Pd6Au2BP (R-3) by r2SCAN -> mean interband ε2 from 800 to 2500 nm 33
NpV2PoO8 (Cm) by r2SCAN+U -> magnetisation 0.34 T
Fe3Ta2S8 (Pbam) by HSE06 -> calculated least direct gap 0.75 eV
Mg6AgZn (I4/mmm) by r2SCAN -> volume 20.1 Å³/atom
La2VN3 (C2/c) by r2SCAN -> volume 15.2 Å³/atom
Tl3Cu3Ta2S8 (C2) by r2SCAN+rVV10 -> field gradient Vzz (Ta) -11.6 ×10²¹ V/m², field gradient's asymmetry (Ta) 0.91, quadrupole coupling size (Ta) 892 MHz, highest NQR line (Ta) 174 MHz
KSrNpO4 (I4mm) by r2SCAN -> hole mass (in the ab plane) 1.8 m_e
C9H16N3O5P (P-1) by r2SCAN+rVV10 -> electron density of states mass 11 m_e, effective density of conduction states at 300 K 8.9e+20 per cm³, distance to the next conduction band 0.20 eV, hole mass 28 m_e, hole density of states mass 15 m_e, effective density of valence states at 300 K 1.4e+21 per cm³
CaZn4 (I4/mmm) by r2SCAN -> states at the Fermi level per eV per atom of its element (Ca 3d) 0.44, states at the Fermi level per eV per atom of its element (Zn 3d) 0.006
Au6In5 (Cmmm) by r2SCAN -> reflectance (450 nm) 77 %, reflectance (550 nm) 79 %, reflectance (633 nm) 82 %, reflectance (650 nm) 83 %
Sc4Pt (I4/m) by r2SCAN -> states at Fermi level with spin-orbit coupling 0.53 per eV per atom, cohesive energy with spin-orbit coupling 4.78 eV/atom
Mg2Rh3In (Cmmm) by r2SCAN -> states at the Fermi level per eV per atom of its element (Rh 4d) 0.51, states at the Fermi level per eV per atom of its element (In 5s) 0.030, states at the Fermi level per eV per atom of its element (In 5p) 0.26